crystal  symmetry  theory  calculated Eg [eV]
In2GaAl2As5  I-4m2  HSE06 hybrid DFT  1.32